initially bare β-Si3N4(10-10), after adsorbing 9.1 H per nm², removal of one surface atom as NH3(g), 1.32 nm² cell by r2SCAN+rVV10 (remark: not checked against measurements; a rebuilt layer, which a real surface needn't reach; an upper bound) → ΔE_removal at the most favorable site found, with any ligands drawn from the surface 6.61 eV
initially clean diamond(100)-(2×1) with symmetric dimers after adsorption of 19.8 Cl atoms per nm², removal of one surface atom as CCl2(g), surface area of 1.01 nm² per cell by HSE06//r2SCAN+rVV10 (remark: not checked against measurements; a rebuilt layer, which a real surface needn't reach; an upper bound; r2SCAN+rVV10's magnetism here may be an artefact) → ΔE_removal at the most favorable site found, with any ligands drawn from the surface 3.95 eV
rearranged form of fluorinated hexagonal La2O3(0001), with F, after adsorbing 5.0 HF per nm², removal of one surface atom as H2O(g), 1.20 nm² cell by HSE06//r2SCAN+rVV10 (remark: not checked against measurements; a rebuilt layer, which a real surface needn't reach; an upper bound) → ΔE_removal at the most favorable site found, with any ligands drawn from the surface 1.24 eV
H adsorbed on clean GaAs(110), coverage 8.9 nm⁻², removal of one surface atom as GaH(g), surface area of 1.35 nm² per cell by rev-vdW-DF2//r2SCAN+rVV10 (remark: not checked against measurements; an upper bound) → ΔE_removal at the most favorable site found, with any ligands drawn from the surface 3.69 eV
Br-covered Rh(111) at a coverage of 5.4 Br atoms/nm², starting from the clean surface, removal of one surface atom as Rh(g), surface area of 0.75 nm² per cell by RPBE//r2SCAN+rVV10 (remark: not checked against measurements; an upper bound; r2SCAN+rVV10's magnetism here may be an artefact) → ΔE_removal at the most favorable site found, with any ligands drawn from the surface 5.57 eV
germanium (110), monolayer hydrogen-terminated (one H per top Ge atom), after 8.8 H per nm² are replaced by chlorine, removal of one surface atom as GeCl2(g), surface area of 1.36 nm² per cell by rev-vdW-DF2//r2SCAN+rVV10 (remark: not checked against measurements; an upper bound) → ΔE_removal at the most favorable site found, with any ligands drawn from the surface 1.06 eV
I-covered W(110) at a coverage of 10.6 I atoms/nm², starting from the clean surface, removal of one surface atom as WI4(g), surface area of 0.85 nm² per cell by r2SCAN+rVV10 (remark: not checked against measurements; a rebuilt layer, which a real surface needn't reach; an upper bound) → ΔE_removal at the most favorable site found, with any ligands drawn from the surface 0.75 eV
initially bare Si(100), with buckled dimers (p(2×2)), after adsorbing 5.1 I per nm², removal of one surface atom as SiI2(g), 1.18 nm² cell by HSE06//r2SCAN+rVV10 (remark: not checked against measurements; an upper bound) → ΔE_removal at the most favorable site found, with any ligands drawn from the surface 4.94 eV
H adsorbed on clean GaN(10-10), coverage 12.2 nm⁻², removal of one surface atom as NH3(g), surface area of 0.99 nm² per cell by r2SCAN+rVV10 (remark: not checked against measurements; an upper bound) → ΔE_removal at the most favorable site found, with any ligands drawn from the surface 3.99 eV
initially bare Nb(110), after adsorbing 4.3 O per nm², removal of one surface atom as NbO2(g), 0.92 nm² cell by rev-vdW-DF2//r2SCAN+rVV10 (remark: not checked against measurements; an upper bound) → ΔE_removal at the most favorable site found, with any ligands drawn from the surface 8.92 eV
initially bare Si0.5Ge0.5(100), with buckled dimers (p(2×2)), after adsorbing 0.8 O per nm², removal of one surface atom as GeO(g), 1.23 nm² cell by r2SCAN+rVV10 (remark: not checked against measurements; a rebuilt layer, which a real surface needn't reach; an upper bound; one random arrangement of the alloy) → ΔE_removal at the most favorable site found, with any ligands drawn from the surface 4.98 eV